Computed values

Task: estimate the HISS result for an O vacancy in amorphous InGaZnO4 of low density (5.24 g/cm³) (mean over sites) (remark: a learned potential made the glass; not checked against measurements).
Answer: minimum one-hop energy barrier for vacancy migration, charge +2 0.78 eV

Q: What does DFT-HSE06 give for an O vacancy holding one H in amorphous In-Zn oxide (In:Zn = 1:5) (mean over sites) (remark: a learned potential made the glass; not checked against measurements; in r2SCAN it would probably ionise first at some sites)?
A: The lowest activation energy for one-step transfer of H from metal to oxygen forming OH, charge +1 is 1.34 eV.

Task: estimate the DFT-HSE06 result for an O vacancy in amorphous In-Ga-Zn oxide (In:Ga:Zn = 3:1:2) (mean over 4 sites with 1 In + 1 Ga + 2 Zn around the O site) (remark: a learned potential made the glass; not checked against measurements).
Answer: minimum one-hop energy barrier for vacancy migration, charge +2 0.84 eV

Q: What does DD-PBE0 give for H_i defect in amorphous In-Zn oxide, cation ratio In:Zn = 1:3 (mean over sites) (remark: a learned potential made the glass; not checked against measurements; in r2SCAN it would probably ionise first at some sites; a larger cell would probably lower r2SCAN's barrier at some sites)?
A: The minimum single-hop migration barrier of H among metal sites, q = -1 is 0.69 eV.

Q: What does DFT-r2SCAN give for H interstitial in amorphous In2O3 (mean over sites) (remark: a learned potential made the glass; not checked against measurements)?
A: The minimum activation energy for a single proton jump to another O, charge state +1 is 0.56 eV.